Computed values

SrAgAu4 (space group Cmmm) / PBE / mean distance from Au to its 6 nearest neighbours 2.856 Å
Zr3Cu2Au2Pb2 (space group Amm2, no. 38) / PBEsol / mean distance from Au to its 6 nearest neighbours 2.742 Å